Formula	Space group	Functional	Overall share of the valence edge's spins on one axis in HSE06 [%]	Spin splitting at the conduction edge in HSE06 [meV]	Linear coefficient of the conduction edge's spin splitting in HSE06 [eV Å]	Share of Rashba's pattern in the conduction edge's spins in HSE06 [%]	Share of the conduction edge's spins on one axis in HSE06 [%]	Overall share of the conduction edge's spins on one axis in HSE06 [%]
CdPSbSn	Cc, no. 9	HSE06 with spin-orbit coupling	87	22	1.49	93	73	73